DFT results

Calculations on zinc-site zirconium in kesterite-type Cu2ZnGeTe4 (substituted fraction x = 1/4) with r²SCAN+rVV10 (remark: doubtful: it includes the strain energy of another functional's geometry) yield a substitution energy of 0.3 eV. Calculations on Pd5Ni(101) surface (No. 123) (10.6 Å thick film) with HISS yield a mean density of states in a window of roughly ±0.2 eV centred on EF of 0.261 states/eV per atom, a spin polarization near EF of -33.05 % and a maximum local spin moment of 1.549 μB. Calculations on CoAl3 (P63/mmc) with r²SCAN+rVV10 yield a mean density of states in a window of roughly ±0.2 eV centred on EF of 0.175 states/eV per atom. With r²SCAN+rVV10, we obtain for a neutral tin antisite on the titanium site (next to 4 S and 2 Se) in a sheet of TiSnS3Se (36-atom supercell) (remark: doubtful) an IP of 6.3 eV. Calculations on a neutral As-on-Ti antisite in Ti4As3 (I-43d) (28-atom cell) with HISS yield a mean density of states in a window of roughly ±0.4 eV centred on EF of 0.461 states/eV per atom. Calculations on AuAlS2 (No. 13) with r²SCAN+rVV10 yield a volume of 19 A^3/atom. With PBEsol, we obtain for YScAuAg(110) surface (No. 216) (4.9 Å thick film) (remark: doubtful) a mean density of states in a window of roughly ±0.2 eV centred on EF of 1.040 states/eV per atom. With r2SCAN, we obtain for a film with its surfaces parallel to the (110) planes of MgYAuCu (t ≈ 7 Å, outermost Au atoms replaced with Pd) (remark: doubtful) a mean density of states in a window of roughly ±0.2 eV centred on EF of 0.649 states/eV per atom.